Calculated properties

formula	symmetry	case	functional	remark	result	experiment
UCu<sub>2</sub>P<sub>2</sub>	P-3m1	(11-20) slab, film thickness 3.8 Å	hybrid DFT (HSE06)	doubtful	calculated E<sub>g</sub> 0.70 eV	-
lead hafnate	Ima2	neutral vacant Pb site, 30-atom supercell, referenced to the pure elements	DFT-PBEsol	-	energy of formation 3.82 eV	-
tetragonal perovskite barium titanate	-	-	GW (G0W0 from PBEsol)	-	calculated largest energy gap near the Fermi level 3.560 eV; calculated electronic gap between occupied and empty levels 3.560 eV	band gap = 3.2 eV (tetragonal, approximate)
AuBi<sub>2</sub>As	-	film, in (11-20) orientation,, ≈10-Å-thick layer with the outermost Au substituted by Cu, indices in the ordered crystal's lattice basis	vdW-DF3-opt1	doubtful	near-Fermi-level density of states (DOS, window half-width ≈ 0.2 eV) 0.468 states/eV per atom	-
IrSiTe	P2<sub>1</sub>/c	(001) slab, film thickness 5.8 Å	DFT-PBEsol	doubtful	WF 4.77 eV	-
Hf4TaN4	I4/m	(001) surface, 4.5 Å film	r2SCAN+SOC	-	surface formation energy 1.83 J m-2	-
V<sub>3</sub>N<sub>2</sub>	R-3c	neutral vacant vanadium site, supercell of 40 atoms, under vanadium-rich conditions	PET-OMat-S (machine-learned potential)	-	energy of formation 2.31 eV	-
Nb2Mo3Se10	Cm	sheet, 2 layers	r2SCAN+D3(BJ)	-	mean nearest-neighbour distance 2.543 angstrom; thickness t measured between outermost atomic centres 9.805 angstrom; average spacing between adjacent layers 6.405 angstrom	-
Pb3Hf2SnO9	P3m1	neutral Hf vacancy (site 2 of 2), 30-atom cell	DFT (r2SCAN)	doubtful: the moment doesn't fit the electron count, so bands are partly filled on this k-mesh	total spin moment m<sub>s</sub> of the cell 2.875 Bohr magnetons; maximum spin magnetic moment on a single atom 0.813 Bohr magnetons	-
Mn2Fe5Ni7	P4/mmm	Ag substituting for Ni (site 2 of 4), 14.3% Ag	PBEsol+DMFT	-	largest local d moment surviving at long times in the paramagnet 2.705 Bohr magnetons; maximum equal-time d-shell moment 3.096 Bohr magnetons	-
InGa3Se2S2	P-3m1	Al substituting for Ga (next to 1 Ga and 3 Se), 1 in 18	r2SCAN+D3(BJ)	-	a-axis length 3.725 angstrom; unit-cell parameter c 32.18 angstrom; average distance from the impurity site to the 4 nearest atoms 2.433 angstrom; relative change in mean atomic volume 0.056 %	-
NaInSe2	R-3m	Hg substituting for In, 1 in 7	PET-OMat-S (machine-learned potential)	-	ΔE<sub>sub</sub> 1.80 eV	-
tin dioxide	P6<sub>3</sub>/mmc	-	MS2	-	formation energy per atom -1.33 eV per atom	SnO2 (tetragonal, P42/mnm): formation enthalpy = -580.7 kJ/mol (298 K)
Ag2TlAsS4	I222	(100) surface, 10.0 Å film	DFT (r2SCAN)	-	mean nearest-neighbour distance 2.415 angstrom; film thickness (nucleus to nucleus) 9.284 angstrom; shortest interatomic distance d<sub>min</sub> 2.159 angstrom	-
Mo3ReS4Se4	Imm2	Sc incorporated on the Mo sublattice (next to 4 S and 2 Se), 1 of 6 replaced	rVV10	-	ΔE<sub>sub</sub> -2.27 eV	-
CeY<sub>2</sub>Cd<sub>9</sub>	Immm	-	DFT-PBEsol	-	mean nearest-neighbour (NN) distance of yttrium for a coordination number of 8 3.046 angstrom	-
CaAu<sub>4</sub>Al<sub>8</sub>	I4/mmm	-	DFT (r2SCAN)	-	formation energy per atom -0.33 eV per atom	-
CaBi2O4	Fdd2	(010) surface, 11.9 Å film	HISS+SOC	-	IP 4.91 eV	-
Ti<sub>3</sub>Mn<sub>3</sub>SiAs<sub>2</sub>	P-62m	P on the As site, 1 in every 6 substituted	DFT-PBEsol	doubtful: the cells may be in different spin or electronic states, so their differences needn't come from the stated change	near-Fermi-level density of states (DOS, window half-width ≈ 0.4 eV) 0.631 states/eV per atom; spin polarisation near the Fermi level -0.17 %; total spin moment m<sub>s</sub> of the cell 2.465 Bohr magnetons; maximum spin magnetic moment on a single atom 0.454 Bohr magnetons	-
ordered Fr<sub>2</sub>Sb<sub>0.5</sub>As<sub>2.5</sub>	Cm	-	PET-MAD-S 1.6 (machine-learned potential)	-	frequency of the highest optical mode at Γ in the computed cell 287.2 1/cm; enthalpy of mixing ΔH<sub>mix</sub> from the Fmmm end members Fr<sub>2</sub>Sb<sub>3</sub> and Fr<sub>2</sub>As<sub>3</sub> 5.269 meV atom⁻¹	-
Ru<sub>5</sub>Ni<sub>2</sub>Al<sub>7</sub>	P4/mmm	Co on the Ru site (next to 8 Al, 2 Ni and 4 Ru), x_Co = 10%	DFT-PBEsol	-	a-axis length 2.956 angstrom; unit-cell parameter c 20.30 angstrom; average distance from the impurity site to the 14 nearest atoms 2.681 angstrom; relative change in mean atomic volume -1.082 %	-
ZrTiN	C2/m	(001) slab, film thickness 19.7 Å	DFT-PBEsol	-	near-Fermi-level density of states (DOS, window half-width ≈ 0.2 eV) 0.898 states/eV per atom	-
V2WMoS8	P-6m2	neutral Mo-on-V antisite, 36-atom cell	PBEsol+DMFT	-	largest local d moment surviving at long times in the paramagnet 0.468 Bohr magnetons; maximum equal-time d-shell moment 1.807 Bohr magnetons	-
gamma-molybdenum monocarbide	P-6m2	Bi on the Mo site, 1 in every 18 substituted	DFT (LDA)	-	near-Fermi-level density of states (DOS, window half-width ≈ 0.4 eV) 0.280 states/eV per atom	-